Calculated properties

- SiH2Cl2 adsorbed on Ni-terminated δ-Ni2Si(100) (axes b < a < c) precovered with 2.9 PF3 per nm², supercell area of 1.05 nm²: rev-vdW-DF2 (remark: the layer rearranges into a higher form than its reference, and a lower one may exist; it may split as it lands) q_ads (Bader) -0.05 e, ΔΦ_ads -0.04 eV, highest-frequency harmonic mode of the adsorbate 1705 cm⁻¹
- monoclinic InGaZnO4 (IGZO) (space group P2/m), N replacing O (N_O), cation-ordered cell, O site with 2 Ga + 2 Zn neighbours and average bond length 1.99 Å, M = 2 μB at charge +3, M = 1 μB at charge +2: HISS (remark: one charge is never the lowest (negative U); the spin is unsure; an unsure charge correction; such values missed their lab check) reorganization energy in charge state +3, from the optimized geometry of charge state +2 1.54 eV, Huang–Rhys factor S for relaxation in charge state +3 from the geometry of charge state +2 64, effective phonon energy at charge +3, +3/+2 configuration coordinate 21 meV, reorganization energy in charge state +2, from the optimized geometry of charge state +3 1.78 eV, Huang–Rhys factor S for relaxation in charge state +2 from the geometry of charge state +3 65, effective phonon energy at charge +2, +3/+2 configuration coordinate 25 meV